Calculated properties

## gaseous Ru(dmbd)(CO)3, dmbd: 2,3-dimethylbutadiene
ωB97X-D3(BJ) results
net dipole moment: 2.75 D

## isolated neutral Na–Au diatomic system, lowest electronic state found, positive when Au carries the partial positive charge
scalar-relativistic r2SCAN results
μ at 2 Å separation: -5.71 D
μ at 2.2 Å separation: -6.22 D